Simulation summary

Crystal; Symmetry; System; Method; Remark; Highest phonon energy [meV]
Mo5B2P; I4/mcm; -; r2SCAN; -; 75
TiTaC2; #166; -; r2SCAN; -; 91
Dy3Ni6Al2; #229; -; r2SCAN; -; 43
TaCr2; Fd-3m; -; PBEsol with spin–orbit coupling; -; 52
AlB2-type ZrB2; P6/mmm; -; r2SCAN; -; 98
YCo2B2; I4/mmm; -; r2SCAN; -; 79
Hf2AlN MAX phase; -; -; r2SCAN; -; 69
BaSrPdAg; #38; -; r2SCAN; -; 16
Hf2TiN; Immm; -; r2SCAN; -; 78
HfAuGa; P-6m2; -; r2SCAN; -; 29
ThRh; #63; -; PBEsol with spin–orbit coupling; -; 20
4H-gold; #194; -; PBEsol with spin–orbit coupling; -; 19
Ti2NbSi2; #127; -; r2SCAN; -; 58
TmPdIn; #189; -; r2SCAN; -; 24
rutile tin(IV) oxide; #136; electron transport; PBEsol on HSE06 bands; -; 92
TbCo2Si2; I4/mmm; -; r2SCAN; -; 50
IrSb; #194; -; r2SCAN; -; 25
hexagonal dinickel phosphide; -; -; r2SCAN; -; 58
ilmenite-type ZnTiO3; R-3; electrons; PBEsol on HSE06 bands; At their thermal speed the carriers would travel less than 0.5 nm between collisions, so transport in bands, which the calculation assumes, doesn't hold; 98
chalcopyrite magnesium silicon arsenide; #122; hole transport; PBEsol on HSE06 bands with spin–orbit coupling; -; 51
Hf2Se; P63/mmc; -; PBEsol with spin–orbit coupling; -; 28
Ti2SnC MAX phase; P63/mmc; -; PBEsol with spin–orbit coupling; -; 78
Sc2BC2; #139; -; r2SCAN; -; 170
YbIrIn5; #123; -; PBEsol with spin–orbit coupling; -; 23
Nb3Ru; #223; -; r2SCAN; -; 37
BaAl2Si2; #139; -; r2SCAN; -; 49
YbIn2; #194; -; r2SCAN; -; 20
SrAu2; #74; -; r2SCAN; -; 18
ZrVP; Pnma; -; r2SCAN; -; 50
Ni2B (dinickel boride); #140; -; r2SCAN; -; 70
SrMg2 Laves phase; -; -; r2SCAN; -; 30
TiCu2P; #141; -; r2SCAN; -; 47